With HSE06 hybrid DFT, we obtain for a neutral I vacancy (site 1 of 2) in a sheet of ZrI2 (36-atom cell) an ionization potential of 4.17 eV.